| Crystal | Case | Theory | Remark | Impurity-induced excess boundary resistance (resistance × area) [fΩ m²] | Resistance–area product (RA) [fΩ m²] | Mean reflection coefficient for electrons [%] | Specific Landauer conductance (per unit area) [×10¹⁵ S/m²] |
|---|---|---|---|---|---|---|---|
| solute B at the Σ11 (113) [1-10] symmetric tilt boundary of a bcc Mo bicrystal | interstitial segregant, 1.01 atoms/nm² of boundary | LAK + Landauer transport | the same calculation in r2SCAN missed its lab check on pure metals' clean boundaries; may not be converged; the boundary changed form in its last relaxation | -0.020 | 0.890 | 51.1 | 0.5746 |
| F at the symmetric Σ11 (113)[1-10] tilt GB in face-centered cubic Ir | sitting substitutionally on Ir positions, solute excess counted as 2.72 solute atoms per nm² | PBEsol + Landauer transport | the same calculation in r2SCAN missed its lab check on pure metals' clean boundaries | 0.183 | 0.464 | 48.7 | 1.050 |